Simulation summary

* ordered Ga₀.₂Al₀.₈As(100) slab (Imm2, no. 44), film thickness 4.1 Å: DFT-PBE ionization potential 5.55 eV
* ScSbSeTe2 (R3m), sheet, 2 layers: DFT (LDA) (remark: doubtful) ionization potential 5.80 eV
* ZrSSe (Imma), (110) surface, 10.7 Å film: RPBE ionization potential 5.60 eV
* NaLiC2 (Imm2), (100) surface, 8.1 Å film: DFT-PBEsol ionization potential 4.63 eV
* aluminum arsenide, (110) surface slab, thickness: approx. 8 Å: rVV10 ionization potential 5.45 eV
* ordered In₀.₆Ga₀.₄As(11-20) slab (Cm, no. 8), film thickness 6.3 Å: DFT-PBEsol ionization potential 4.97 eV
* magnesia(001) slab (Fm-3m, no. 225), film thickness 6.4 Å: DFT-PBE ionization potential 5.23 eV [experiment: MgO (Fm-3m): ionisation energy = 6.7 eV (MIES)]
* PbSnSeTe (R3m), (11-20) surface, 4.5 Å film: LAK ionization potential 4.79 eV